Calculated properties

r2SCAN ΔSCF on r2SCAN+rVV10 geometries gives an N atom (in C6H20HfN3O3Sn; bonded to 2 C and Sn; one of 2 alike) of the adsorbed product of the step Hf-O-H* + Sn(NMe2)4 → Hf-O-Sn(NMe2)3* + HNMe2 (earlier: HfCl4 binds at O-H and loses Cl as HCl, then H2O replaces the grafted group's Cl with OH, releasing HCl (three times)) on low-cristobalite SiO2 (101) facet terminated by single silanols at 4.9/nm² (adsorbed at an areal density of 0.61/nm²) (remark: its lab check passed, but had no case like this; the product may have lower forms) a core-level N 1s binding energy (from the vacuum level of the adsorbate-free surface, calibrated to one measured line) of 404.10 eV. HSE06 ΔSCF on r2SCAN+rVV10 geometries gives an N atom (in C7H13N2Zr; bonded to 2 H and Zr; donating an H bond to N) of the adsorbed product of the step N-Zr(C5H5)(NMe2)2* + NH3 → N-Zr(C5H5)(NH2)(NMe2)* + HNMe2 (earlier: ZrCp(NMe2)3 binds at N-H and loses NMe2 as HNMe2) on β-Si3N4(0001) with 6.0 NH2 and 6.0 NH per nm² (coverage 0.67 per nm²) (remark: its lab check passed, but had no case like this; the product may have lower forms) a core-level N 1s binding energy (from the vacuum level of the adsorbate-free surface, calibrated to one measured line) of 401.30 eV and a core-level N 1s binding-energy shift (relative to the substrate's own line) of 0.86 eV. HSE06 ΔSCF on r2SCAN+rVV10 geometries predicts that an N atom (in C3H10NSi; bonded to H and Si, and to Hf of the surface) of reacted SiMe3(NHSiMe3) (split into C3H9Si (on O) and C3H10NSi (on Hf)) on clean monoclinic HfO2(-111) slab (adsorbed at an areal density of 0.76/nm²) (remark: its lab check passed, but had no case like this; other products may be lower) has a core-level N 1s binding energy (from the vacuum level of the adsorbate-free surface, calibrated to one measured line) of 401.70 eV. r2SCAN ΔSCF on r2SCAN+rVV10 geometries predicts that an N atom (bonded to 2 C and Si, and to Zr of the surface) of intact adsorbed SiMe3(NMe2) on clean monoclinic ZrO2(-111) slab (adsorbed at an areal density of 0.75/nm²) (remark: its lab check passed, but had no case like this) has a core-level N 1s binding energy (from the vacuum level of the adsorbate-free surface, calibrated to one measured line) of 404.21 eV.